Calculated properties

tetragonal ZrCo2Si2 [I4/mmm, No. 139], silicon-site germanium, site fraction 1/10 / LDA / electronic density of states near the Fermi level (within about 0.4 eV) 0.616 states/eV per atom
trigonal Sn3NbS7Se [P3m1, No. 156], selenium-site arsenic, site fraction 1/4 / r2SCAN+D3(BJ) / electronic density of states near the Fermi level (within about 0.4 eV) 0.180 states/eV per atom
rhombohedral Y8GeP3Se4 [R-3m, No. 166], phosphorus-site chlorine, site fraction 1/6 / r2SCAN / electronic density of states near the Fermi level (within about 0.4 eV) 0.325 states/eV per atom
triclinic Ti2ZrHf3N6 [P1, No. 1], neutral vacant nitrogen site (next to 2 Hf, 2 Ti and 2 Zr), 36-atom supercell / HSE06 / electronic density of states near the Fermi level (within about 0.4 eV) 0.312 states/eV per atom
monoclinic Cu12Sr [C2/m, No. 12], neutral vacant copper site (10-fold site), 26-atom supercell / HSE06 / electronic density of states near the Fermi level (within about 0.4 eV) 0.249 states/eV per atom
orthorhombic TiSb2P2 [Amm2, No. 38] / r2SCAN / electronic density of states near the Fermi level (within about 0.4 eV) 0.442 states/eV per atom / G_H 29.20 GPa / Hill-averaged Young's modulus 77.75 GPa / maximum zone-centre vibrational frequency of the computational cell 317.7 1/cm / ν_H 0.332 / longitudinal sound speed in the polycrystalline material 4.614 km/s
orthorhombic In3Ir [Pnma, No. 62] / r2SCAN / electronic density of states near the Fermi level (within about 0.4 eV) 0.359 states/eV per atom
TiMoAlN [P-3m1], neutral Al-on-Ti antisite, 32-atom cell / HISS / electronic density of states near the Fermi level (within about 0.4 eV) 0.432 states/eV per atom
tetragonal Al5N4P [I-4m2, No. 119], neutral vacant phosphorus site, 50-atom supercell / LDA / electronic density of states near the Fermi level (within about 0.4 eV) 0.123 states/eV per atom
tetragonal InZn3Sr2Ge4 [P-4m2, No. 115], germanium-site silicon (site 3 of 3), 12.5% Si doping / LDA (remark: doubtful: the k-mesh, or the interpolation on it, may be too coarse) / electronic density of states near the Fermi level (within about 0.4 eV) 0.199 states/eV per atom
monoclinic SnTi2ZrS8 [P2/m, No. 10] / rVV10 / electronic density of states near the Fermi level (within about 0.4 eV) 0.163 states/eV per atom
tetragonal In5IrZr [P4/mmm, No. 123], neutral zirconium interstitial, 28-atom supercell / vdW-DF-C09 / electronic density of states near the Fermi level (within about 0.4 eV) 0.469 states/eV per atom
cubic Tl3Ca [Pm-3m, No. 221], neutral boron in an interstitial position, 32-atom supercell / HSE12s / electronic density of states near the Fermi level (within about 0.4 eV) 0.477 states/eV per atom
trigonal In4Au3Sb2 [P3m1, No. 156] / WC / electronic density of states near the Fermi level (within about 0.4 eV) 0.354 states/eV per atom
monoclinic PtRh2ScB [P2/m, No. 10], platinum-site zinc, site fraction 1/6 / PBEsol / electronic density of states near the Fermi level (within about 0.4 eV) 0.247 states/eV per atom
Cs2TlMnCl6 [Fm-3m] / LDA / electronic density of states near the Fermi level (within about 0.4 eV) 0.179 states/eV per atom / spin polarization near the Fermi level 99.78 % / maximum atom-resolved spin moment 3.686 μB
orthorhombic Ni5Cr3 [Cmmm, No. 65], nickel-site gold (site 1 of 3), site fraction 1/20 / r2SCAN (remark: doubtful) / electronic density of states near the Fermi level (within about 0.4 eV) 1.026 states/eV per atom / spin polarization near the Fermi level 17.70 % / total spin moment per cell 18.06 μB / maximum atom-resolved spin moment 2.829 μB
trigonal NbTaCN [P3m1, No. 156], nitrogen-site chlorine (site 3 of 3), site fraction 1/12 / HSE06 / electronic density of states near the Fermi level (within about 0.4 eV) 0.287 states/eV per atom
tetragonal CoYSb2 [P4/nmm, No. 129], neutral hydrogen in an interstitial position, 32-atom supercell / BEEF-vdW / electronic density of states near the Fermi level (within about 0.4 eV) 0.534 states/eV per atom / spin polarization near the Fermi level -2.48 % / total spin moment per cell 6.409 μB / maximum atom-resolved spin moment 0.866 μB
trigonal BiPd2Te3 [P-3m1, No. 164], tellurium-site selenium, site fraction 1/18 / PBEsol / electronic density of states near the Fermi level (within about 0.4 eV) 0.480 states/eV per atom
Ba2MgZn3Si4 [P-4m2], Ga substituting for Zn (4-fold site), 1 in 12 / SG4 / electronic density of states near the Fermi level (within about 0.4 eV) 0.244 states/eV per atom
tetragonal ordered SrAu2In0.5Ga1.5 [P-4m2, No. 115], neutral vacant gold site (site 1 of 3), 30-atom supercell / r2SCAN / electronic density of states near the Fermi level (within about 0.4 eV) 0.439 states/eV per atom
monoclinic Sn6GeSi5 [Pm, No. 6], tin-site aluminum (site 3 of 6), site fraction 1/12 / HSE06 / electronic density of states near the Fermi level (within about 0.4 eV) 0.122 states/eV per atom
trigonal TaGa8Te7 [P-3m1, No. 164], widely separated impurity pair / SCAN / electronic density of states near the Fermi level (within about 0.4 eV) 0.229 states/eV per atom
orthorhombic Co3Ru3Ta2 [Pmm2, No. 25], cobalt-site gallium (site 1 of 2), site fraction 1/12 / optB88-vdW / electronic density of states near the Fermi level (within about 0.4 eV) 1.071 states/eV per atom
Rb3As2 [C2/c], neutral Rb vacancy (14-fold site), 30-atom cell / PBEsol / electronic density of states near the Fermi level (within about 0.4 eV) 0.868 states/eV per atom
Ca2Nb3O8 [C2/m], neutral Ca vacancy, 26-atom cell / r2SCAN / electronic density of states near the Fermi level (within about 0.4 eV) 0.065 states/eV per atom
NiAs-type AlP [P6_3/mmc, No. 194], neutral phosphorus-on-aluminum antisite, 72-atom supercell / r2SCAN / electronic density of states near the Fermi level (within about 0.4 eV) 0.127 states/eV per atom
tetragonal Al4CuMo [P4/mmm, No. 123], molybdenum-site vanadium, site fraction 1/4 / HSE03 / electronic density of states near the Fermi level (within about 0.4 eV) 0.419 states/eV per atom / spin polarization near the Fermi level 5.23 % / maximum atom-resolved spin moment 2.549 μB
monoclinic BiAg5Te6 [C2/m, No. 12], neutral vacant tellurium site (site 2 of 2), 36-atom supercell / HSE06 (remark: doubtful: the cells may differ in a second way, such as a distortion that only some of them made, so their differences needn't come from the stated change) / electronic density of states near the Fermi level (within about 0.4 eV) 0.419 states/eV per atom
Lu3Ru2Al [P4/mmm] / OFR2 / electronic density of states near the Fermi level (within about 0.4 eV) 0.537 states/eV per atom
Ti3Co4Zn [R-3m], Mn substituting for Ti (14-fold site), 1 in 12 / r2SCAN (remark: doubtful) / electronic density of states near the Fermi level (within about 0.4 eV) 0.443 states/eV per atom / spin polarization near the Fermi level 42.36 % / total spin moment per cell 11.06 μB / maximum atom-resolved spin moment 3.381 μB